Simulation summary

compound  space group  functional  remark  formation energy [eV/atom]
Mn2PCl  P4mm  r2SCAN  doubtful: it includes the strain energy of another functional's geometry  -0.54
CaMgNCl  I-4m2  r2SCAN  -  -1.34